Calculated properties

Within r²SCAN, Th$_{3}$Ni (space group Cmcm) (spin polarization neglected) is found to have a compression modulus of 68 GPa.
antiperovskite Sr$_{3}$GeO (space group Pnma) was studied in r²SCAN, where its theoretical energy gap equals 0.6 eV.
KLaHf2O6 (space group P21/m) was studied in HSE, where its E$_{f}$ equals -3.2 eV per atom.
The (210) surface of NaBa4Cu3S4F4 (space group P-42m) was studied in r²SCAN, where its surface energy per unit area equals 0.6 J m-2.
Li$_{2}$Ni$_{2}$Ga$_{3}$ (space group C2/m) was studied in r²SCAN, where its magnetic moment per atom equals 0.0 μ_B/atom.
KZnP (space group P6$_{3}$/mmc) was studied in r2SCAN+rVV10, where its density ρ equals 3.16 g/cc, its energy above the convex hull of competing phases equals -103 meV/atom and its energy of cohesion equals 2.63 eV per atom.
Within HSEsol, NaCu$_{15}$Zn$_{8}$Sn$_{8}$OTe$_{7}$Se$_{24}$ (space group P1) is found to have a density ρ of 5.71 g/cc and an energy above the convex hull of competing phases of 36 meV/atom.
Within r²SCAN, ZnInAlSnN$_{4}$ (space group Pc) is found to have a magnetic moment per atom of 0.0 μ_B/atom.
Within r²SCAN, the (111) surface of MgNiIr4Zn2 (space group Pmn21) (no spin) is found to have a surface energy per unit area of 1.9 J m-2.
Ba$_{3}$Th$_{2}$Ge$_{3}$ (space group P6$_{3}$/mcm) was studied in r2SCAN+rVV10, where its density ρ equals 7.09 g/cc, its energy above the convex hull of competing phases equals 231 meV/atom, its energy of cohesion equals 4.44 eV per atom and its total density of states (TDOS) at E$_{F}$ equals 0.78 per eV per atom.
Within r²SCAN, a Rb$_{3}$NbO$_{4}$(221) slab (space group P2$_{1}$3) (remark: perhaps lowered by a distortion) is found to have a surface energy per unit area of 0.3 J m-2.
Within r2SCAN+rVV10, 2H-niobium(IV) telluride (spin polarization neglected) is found to have an E$_{f}$ of -0.5 eV per atom.
Within r²SCAN, Hf$_{2}$O(AsO$_{4}$)$_{2}$ (space group Cmce) is found to have a modulus of rigidity of 60 GPa and a Young's modulus (Y) of 158 GPa.
Ca$_{3}$Hf$_{5}$C$_{5}$O$_{3}$ (space group R3m) was studied in r²SCAN, where its volume equals 13 Å³/atom.
NaYGeS$_{3}$ (space group P2$_{1}$/m) was studied in r2SCAN+rVV10, where its E$_{f}$ equals -1.5 eV per atom.
Within r²SCAN, W3BeB3 (space group Cmcm) is found to have a magnetic moment per atom of 0.0 μ_B/atom.
Within OFR2, rock-salt MnN (space group Fm-3m) is found to have a volume of 9 Å³/atom.
Within r2SCAN+rVV10, Li$_{2}$CaMg$_{2}$GeTe$_{2}$ (space group R$\bar{3}$m) is found to have a compression modulus of 42 GPa.
The (010) surface of ZrCo (space group Cmcm) was studied in r2SCAN+rVV10, where its work function Φ equals 3.8 eV.
CsCdAs (space group P6$_{3}$/mmc) was studied in HSE, where its theoretical energy gap equals 0.6 eV.
PaB2C (space group Cmmm) was studied in r²SCAN, where its E$_{f}$ equals -0.6 eV per atom.
The (021) surface of Mo15N16 (space group Cm) was studied in r²SCAN, where its surface energy per unit area equals 2.4 J m-2.
Within r²SCAN, CuGeAsS (space group R3m) is found to have a density ρ of 5.04 g/cc, an energy above the convex hull of competing phases of -18 meV/atom and an energy of cohesion of 3.66 eV per atom.
FeRh$_{2}$Zn (space group I4/mmm) was studied in r²SCAN, where its theoretical energy gap equals 0.0 eV.